ωB97M-V/SMD//B3LYP-D4 with no outer waters gives aqueous [Ir(NH3)5(H2O)]⁴⁺ (octahedral, doublet) a lowest Wiberg bond order from Ir to ammonia of 0.47, a highest Wiberg bond order from Ir to ammonia of 0.57 and an Ir–O(H2O) WBI of 0.51.
ωB97M-V//ωB97X-D3(BJ) gives loss of CO from gas-phase RuBr2(CO)⁺ to form RuBr2⁺ (remark: not checked against measurements; a ground state's spin is unsure) an E_diss at 0 K of 1.56 eV.
HSE06 ΔSCF on r²SCAN+rVV10 geometries gives a C atom (in C8H20HfN2; bonded to 3 H and C; one of 4 alike) of the adsorbed product of the step O-H* + O-Hf(NEt2)3* → (O)2Hf(NEt2)2* + HNEt2 (earlier: Hf(NEt2)4 binds at O-H and loses NEt2 as HNEt2) on hydroxylated monoclinic HfO2(-111), with 2.3 terminal OH and 2.3 bridging OH per nm² (coverage 0.76 per nm²) (remark: not checked against measurements; the product may have lower forms) a core-level C 1s binding-energy shift (relative to C bonded to 3 H and C in gaseous Hf(NEt2)4) of -0.18 eV.
rev-vdW-DF2 gives interstitial sulfur within the layer of free-standing single-layer 2H-WS2 a ground-state charge for electron chemical potential at midgap of 0.00 e.
scalar-relativistic r²SCAN predicts that the Tc–La pair (neutral atoms, isolated) (lowest electronic state found, head-on collision, by centre-of-mass energy) (remark: not checked against measurements) has a turning-point distance for a collision energy of 300 eV of 0.965 angstrom, a turning-point distance for a collision energy of 1000 eV of 0.713 angstrom and a turning-point distance for a collision energy of 3000 eV of 0.516 angstrom.
transition-state theory on ωB97M-V//r²SCAN+rVV10 gives the reaction C2H3O2* + H2O → AcOH + OH* at a full inhibitor layer of acetic acid (bound by AcOH + OH* → C2H3O2* + H2O; 0.7 per nm²) on methylated a-SiO2 slab modeling SiOCH, bearing 2.8 Si-CH3 groups and 1.4 OH groups per nm² (1.45 nm² cell, gas at 10 Pa) (remark: r2SCAN+rVV10 missed its lab check on layers' densities and losses; one patch of a glass that a learned potential made; the slab may have a lower form) a log10 of the net rate per site in s⁻¹ at 150 °C, for this reaction in the absence of competing ones of -1.9, a log10 of the net rate per site in s⁻¹ at 250 °C, for this reaction in the absence of competing ones of -1.6, a log10 of the net rate per site in s⁻¹ at 350 °C, for this reaction in the absence of competing ones of -1.4 and a log10 of the net rate per site in s⁻¹ at 450 °C, for this reaction in the absence of competing ones of -1.3.
r2SCAN meta-GGA gives Cu on a Ni site at the Σ7 (321)[-111] symmetric tilt grain boundary of CsCl-structured NiAl (substituting on the most open Ni site, one solute atom per 0.92 nm²) (remark: not checked against measurements) a ΔE_seg from a substitutional site in bulk NiAl (negative = attractive) of -0.29 eV.
CCSD(T)//ωB97X-D3(BJ) gives the gas-phase ion-pair formation e⁻ + InMeCl2 → InCl2⁻ + CH3⁺ + e⁻ (remark: not checked against measurements) a 0 K thermochemical limit for the reaction of 9.15 eV.